Simulation summary

Compound  Space group  Case  Functional  Result
CaPtP (11-20)  #194  4.0 Å film  r2SCAN  surface energy 1.2 J m-2
Ba2NiGe (11-20)  #160  4.3 Å film  r2SCAN  work function 2.4 eV
Ti5NbAl2C4  #156  neutral niobium vacancy (VNb), 48-atom cell, from the pure elements  PBEsol  formation energy 5.1 eV
Mg4Pt2Ga3 (100)  #12  13.6 Å film  LDA  electronic density of states near the Fermi level (within about 0.2 eV) 0.303 states/eV per atom